Ta2Nb5Co6(10-11) surface [R-3m] (4.2 Å film) was studied in DFT (r2SCAN), where its surface energy γ equals 2.9 J/m2. Within DFT-PBEsol, TaCuGe(001) surface [Pnma] (3.7 Å film) is found to have a surface energy γ of 2.0 J/m2. YbGa(110) surface [Pm-3m] (7.5 Å film) was studied in DFT (r2SCAN), where its surface energy γ equals 0.9 J/m2. The (110) surface of CoCr2Se4 [C2/m] (10.2 Å film) was studied in DFT (r2SCAN), where its surface energy γ equals 0.8 J/m2. Within hybrid DFT (HSE06), WB2(11-20) surface [R-3m] (6.0 Å film) (remark: doubtful: it includes the strain energy of another functional's geometry) is found to have a surface energy γ of 3.2 J/m2. Within hybrid DFT (HSE06), AgBO2(001) surface [C2/c] (3.8 Å film) is found to have a surface energy γ of 0.4 J/m2. SrInP(100) surface [Pnma] (11.1 Å film) was studied in SCAN+rVV10 (remark: doubtful: it includes the strain energy of another functional's geometry), where its surface energy γ equals 0.9 J/m2. Within DFT-PBEsol, C40 TaGe2(0001) surface (6.7 Å film) is found to have a surface energy γ of 2.1 J/m2. Within DFT (r2SCAN), the (11-20) surface of Ti4AuInC2 [P-6m2] (6.1 Å film) is found to have a surface energy γ of 2.2 J/m2. Within DFT-PBEsol, Ni7Al3(010) surface [C2/m] (3.6 Å film) is found to have a surface energy γ of 2.4 J/m2. Sc6Zn5Si(010) surface [Cmmm] (14.0 Å film) was studied in PET-OMAD-S (machine-learned potential), where its surface energy γ equals 1.4 J/m2. RbMgRhCl6(11-20) surface [P312] (12.5 Å film) was studied in DFT (LDA) (remark: doubtful: it includes the strain energy of another functional's geometry), where its surface energy γ equals 0.4 J/m2.